{"formula": "GaP", "case": "complex of a substitutional zinc impurity at the gallium site and hydrogen in an interstitial position, most stable geometry for each charge state", "xc": "HSE06", "remark": "the pair may not be bound; it may have changed its form; not checked against measurements", "charge transition level ε(0/-2) relative to the VBM at -2% biaxial strain in the (001) plane, most favorable defect orientation [eV]": 1.864}
{"formula": "zinc-blende AlAs", "sg": "F-43m", "case": "vacancy of Al next to interstitial H, in its lowest form at each charge", "xc": "HSE06", "remark": "the spin is unsure; it may have changed its form; not checked against measurements", "charge transition level ε(0/-1) relative to the VBM at -2% biaxial strain in the (001) plane, most favorable defect orientation [eV]": 0.569}